We ran DFT (PBE) on Nb1 O6 Pb2 Ti1 (P4/mmm) (at 2.5 gigapascals) and found that its density of states within about 0.2 eV of the Fermi level is 0.235 states/eV per atom.